Simulation summary

When the reaction NiCp(NO)* + H* → Ni(NO)* + CpH* on Si-terminated NiSi2(111) is calculated with optB88-vdW//rev-vdW-DF2 (remark: the same calculation in rev-vdW-DF2 missed its lab check; a much lower path may exist), the activation barrier with respect to the separately adsorbed reactants is 1.62 eV.

When a Zn atom (bonded to 3 O; to 4 O without the defect; 1.91 Å from the defect) at an O vacancy (charge 0; the missing O was bonded to 1 In, 2 Ga and 1 Zn; nearest metals Ga at 1.6 Å, In at 1.6 Å, Zn at 1.9 Å, Ga at 3.2 Å and Ga at 3.2 Å) in amorphous In-Ga-Zn oxide (In:Ga:Zn = 1:2:1) is calculated with LAK on r2SCAN geometries (remark: such values missed their lab check; a learned potential made the glass; includes a lasting rearrangement of the glass), the C_Q(⁶⁷Zn) is 32.5 MHz.

We ran rev-vdW-DF2 on free-standing GaSe monolayer with Sn at the Ga site (remark: such values missed their lab check) and found that its (0/+1) level relative to the valence band maximum is 1.26 eV, its (0/+1) level's depth below the conduction band minimum is 0.61 eV, its (+1/0) transition level referenced to vacuum is -4.76 eV, its (-1/0) level relative to the valence band maximum is 1.73 eV, its (-1/0) level's depth below the conduction band minimum is 0.14 eV and its (0/-1) transition level referenced to vacuum is -4.29 eV.

When cyclo[CH2CH2CH2CHCH] adsorbed on Ni/Si-terminated NiSi(010) (axes b < a < c) is calculated with rev-vdW-DF2, the shortest C–Si bond length between adsorbate and surface is 1.93 angstrom and the max. C-C bond length (adsorbate) is 1.56 angstrom.

When Ga2Mg (space group Pbam, No. 55) (r2SCAN cell and atomic positions, with b > a > c) is calculated with HSE06 hybrid DFT, the Sharvin conductance per unit area through the (111) plane is 0.510 ×10¹⁵ S/m².

When V_{Nb}-mediated Co_{Nb} diffusion in Nb (space group Im-3m, No. 229) (path: the lowest for long-range travel) is calculated with r2SCAN meta-GGA (remark: an unconfirmed saddle; the same calculation in PBEsol missed its lab check), the migration volume (positive if pressure raises the barrier) is 2.6 Å^3, the lowest slope of migration energy vs. tensile biaxial strain in the (110) plane among hop orientations is -69 meV/%, the dE_m/dε for in-plane biaxial strain, (110) plane (ε > 0 in tension, max. over orientations) is 42 meV/% and the strain derivative of the migration barrier for uniaxial stress along [100] (tensile strain positive) is -9 meV/%.

When the reaction Si-O + H2O → Si-OH + H-O of one molecule with one Si-O bond in Si30C10O55H30 model of organosilicate glass (SiCOH) with a methyl-to-silicon ratio of 1:3 (single typical site: bond length 1.6 Å, Si under attack with 4 O neighbors, departing O with 2 Si neighbors and a bond angle of 164°) is calculated with rev-vdW-DF2 on r2SCAN+rVV10 geometries (remark: the same calculation in r2SCAN+rVV10 missed its lab check on reaction energies; the glass is a bond-switching model), the energy of the product minus that of the free molecule plus the empty glass is 0.43 eV.

We ran PBEsol ΔSCF on r2SCAN geometries on As on Ge's site in diamond-cubic Ge (space group Fd-3m) (at the measured lattice, charge +1, atom: Ge with 3 Ge at 2.45 to 2.46 Å and 1 As at 2.49 Å, 2.5 Å from the defect) (remark: such values missed their lab check; one k-point can split like atoms by about 0.3 eV; less sure, as charge may have moved towards the hole) and found that its Ge 2p core-level shift (CLS) referenced to the ideal bulk crystal is 0.49 eV.